Calculated properties

crystal	system	method	remark	nuclear quadrupole coupling constant C_Q of ¹⁷O [MHz]
amorphous ternary oxide containing indium and zinc in a mole ratio of 1 to 2	O atom (bonded to 1 In and 2 Zn; to 1 In and 3 Zn without the defect; 3.45 Å from the defect) at interstitial H (charge +1; as a hydroxyl; nearest metals Zn at 2.3 Å, In at 2.7 Å, Zn at 2.8 Å, In at 2.9 Å and Zn at 3.0 Å)	LAK on r2SCAN geometries	such values missed their lab check; a learned potential made the glass; includes a lasting rearrangement of the glass	4.65
amorphous In-Ga-Zn-O (In:Ga:Zn = 5:1:6)	O atom (bonded to 1 In and 3 Zn; 3.14 Å from the defect) (the higher in coupling of 2 such) at an O vacancy (charge 0; the missing O was bonded to 1 In, 1 Ga and 2 Zn; nearest metals Ga at 1.4 Å, Zn at 1.6 Å, Zn at 1.7 Å, In at 2.7 Å and Zn at 3.3 Å)	HSE06 on r2SCAN geometries	such values missed their lab check; a learned potential made the glass; the sign means little, as η is near 1	1.34